With DFT (r2SCAN), we obtain for SrPd6In6 in C2/m a lattice constant a of 11.29 Å, a lattice constant b of 9.154 Å and a lattice constant c of 5.649 Å. Calculations on HfCo2BGe in I4mm with DFT (r2SCAN) yield a lattice constant a of 3.603 Å, a lattice constant c of 9.263 Å, a density of 10.49 g/cm³, a mean distance to the nearest neighbour of 2.216 Å and a mean distance from Ge to its 5 nearest neighbours of 2.288 Å. With DFT (PBEsol), we obtain for Mg2HgZn2S5 in Cm a lattice constant a of 6.821 Å, a lattice constant b of 3.939 Å and a lattice constant c of 16.34 Å. Calculations on sulfur on the iodine site (6-fold site) in Cs2SnBrI3 in Immm (site fraction 1/15) with DFT (r2SCAN) yield a lattice constant a of 5.798 Å, a lattice constant b of 5.950 Å, a lattice constant c of 19.37 Å, a mean distance from the doped site to its 2 nearest neighbours of 2.529 Å and a change in volume per atom of -4.337 %. With DFT (r2SCAN), we obtain for Ru substituting for Ir in Ir2NiGa in Fm-3m (1 in 16) a lattice constant a of 5.956 Å, a mean distance from the doped site to its 8 nearest neighbours of 2.564 Å and a change in volume per atom of -0.058 %. Calculations on SrCuGe3 in Fmm2 with DFT (r2SCAN) yield a lattice constant a of 6.293 Å, a lattice constant b of 6.336 Å, a lattice constant c of 10.01 Å, a density of 6.141 g/cm³, a mean distance to the nearest neighbour of 2.636 Å and a mean distance from Sr to its 18 nearest neighbours of 3.418 Å. With DFT (PBEsol), we obtain for Fe5Sn3 in Cmmm a lattice constant a of 6.172 Å, a lattice constant b of 8.530 Å, a lattice constant c of 4.311 Å, a density of 9.296 g/cm³, a mean distance to the nearest neighbour of 2.579 Å and a mean distance from Sn to its 12 nearest neighbours of 2.770 Å. Calculations on RuCo2NiAl4 in P4/mmm with DFT (r2SCAN) yield a lattice constant a of 5.742 Å and a lattice constant c of 2.905 Å. With DFT (r2SCAN), we obtain for tantalum on the niobium site in NbW6Mo in P4/mmm (site fraction 1/4) a lattice constant a of 4.498 Å, a lattice constant c of 6.362 Å, a mean distance from the doped site to its 8 nearest neighbours of 2.766 Å and a change in volume per atom of 0.000 %. Calculations on Cd2Zn2S3Te in R3m with DFT (r2SCAN) yield a lattice constant a of 4.075 Å, a lattice constant c of 40.85 Å, a density of 4.912 g/cm³, a mean distance to the nearest neighbour of 2.441 Å and a shortest distance between two atoms of 2.321 Å. Calculations on AuGa5Te8 in C2 with DFT (r2SCAN) yield a lattice constant a of 8.549 Å, a lattice constant b of 11.95 Å and a lattice constant c of 8.563 Å. With DFT (r2SCAN), we obtain for S substituting for P in Be2Sn2PAs3 in C2 (1 in 6) a lattice constant a of 12.43 Å, a lattice constant b of 5.573 Å, a lattice constant c of 5.575 Å, a mean distance from the doped site to its 2 nearest neighbours of 2.188 Å and a change in volume per atom of 0.077 %.